HSE12 gives hexagonal TiPdSn (P6$_{3}$/mmc, #194) a volume per atom of 17.3 A^3/atom.

SevenNet-l3i5 (machine-learned potential) predicts that Cu2TlAlSe4 (I-4) has a volume per atom of 24.2 A^3/atom.

SOGGA gives cubic ScHfRuPt (F-43m, #216) a volume per atom of 16.7 A^3/atom.

GGA-PBEsol gives Nb4SnC2P (P-6m2) a volume per atom of 14.4 A^3/atom.